Calculated properties

When CrHf2N3 in I4/mmm, #139 is calculated with HSE06, the magnetic moment is 0.5 μB per atom.